Computed values

When a surface Zn atom (bonded to 3 O, and to Cl of the adsorbate; level with the adsorbate-free surface's top heavy atom; one of 2 alike) beside intact adsorbed HfCl4 on bare w-ZnO(10-10) (surface coverage 0.75 nm⁻²) is calculated with r2SCAN on r2SCAN+rVV10 geometries, the atoms-in-molecules (AIM) charge on Zn in the ground state is 1.25 e and the Bader charge of Zn with the core hole (hole charge included) is 1.83 e.